formula & symmetry & system & functional & remark & ⁶¹Ni isotropic hyperfine coupling constant a_iso [MHz] \\
\hline
3C-silicon carbide & F-43m & silicon-site nickel (Ni_Si), 3C polytype, charge 0, spin 1, about Cs symmetry, nucleus: Ni with 4 C at 1.95 to 1.96 Å, part of the defect and with the most spin & hybrid DFT (HSE06) & transition-metal guests' couplings missed their lab check; much of the isotropic part may be the PAW potential's error; the orbital term is left out, and may be large & 35.4 \\
rutile SnO2 & P42/mnm & Ni on Sn's site, charge -2, spin 1, about D2h symmetry, nucleus: Ni with 6 O at 2.08 to 2.09 Å, part of the defect and with the most spin & r2SCAN on HSE06 geometries & transition-metal guests' couplings missed their lab check; much of the isotropic part may be the PAW potential's error; the orbital term is left out, and may be large & 64.2 \\
antiferrodistortive strontium titanate & - & titanium-site nickel (Ni_Ti), charge -1, spin 1/2, about C1 symmetry, nucleus: Ni with 6 O at 1.90 to 2.06 Å, part of the defect and with the most spin & PBEsol on HSE06 geometries & transition-metal guests' couplings missed their lab check; much of the isotropic part may be the PAW potential's error; some of the distortion may be the host's own; the orbital term is left out, and may be large & 40.5 \\